DFT results

Calculations on a substitutional Re dopant in diamond cubic Si [Fd3̄m, No. 227] (charge 0, spin 1/2, about D2d symmetry, nucleus: Re with 4 Si at 2.37 Å, part of the defect and with the most spin) with HSE06 (remark: transition-metal guests' couplings missed their lab check; a mean over unlike nuclei or directions; the orbital term is left out, and may be large) yield an isotropic ¹⁸⁷Re hyperfine coupling a of 44.6 MHz and an axial ¹⁸⁷Re hyperfine coupling b (A∥ = a + 2b) of -48.2 MHz.